Simulation summary

Ti4PAsSb2 (space group P2/m, #10) was studied in PET-OMAD-S (machine-learned potential) (remark: without LO-TO splitting), where its highest phonon wavenumber at q = 0 (without LO–TO splitting) equals 415 1/cm.
Within GGA-PBEsol, UAl2 (space group Fd-3m) is found to have a cell volume per atom of 18.4 Å³/atom.
CdGa4P4Se (space group Cm, #8) was studied in HSE, where its calculated VBM–CBM gap equals 2.13 eV.
SrPt2As (space group I-42d, #122) was studied in r2SCAN+SOC, where its electronic density of states near the Fermi level (within about 0.2 eV) equals 0.319 states/eV per atom.
C28H12F4N4O2S2 (space group P-1, #2) (under 3 GPa pressure) was studied in HSEsol, where its calculated lowest direct band-gap energy E_dir equals 0.801 eV.
Within EAM (force field), Fe7Cu (space group Fm-3m) is found to have a bulk modulus of 109 GPa.
Cr2TaNbC4 (space group Imma, #74) (Imma ordered phase, 62% dissimilar pairs) was studied in r²SCAN (remark: not the ground state), where its cell volume per atom equals 10.3 Å³/atom.
Li4Nb4SO7 (space group Cm, #8) (+2.25% equibiaxial strain in (001), other strain components zero) was studied in r²SCAN (remark: doubtful), where its electron band mass equals 2.71 m_0.